DFT-r2SCAN run on Ba2AgIn (P4/mmm) finished: permittivity at 633 nm (ε1) = -0.57, permittivity at 633 nm (ε2) = 11
DFT-r2SCAN run on Ca3Pt4Zn7 (C2/m) finished: permittivity at 633 nm (ε1) = -14, permittivity at 633 nm (ε2) = 15